First-principles data

Calculations on Ca4Ru2O9 (space group No. 14) with r2SCAN and HSE06 yield a low-frequency dielectric constant of 19.7.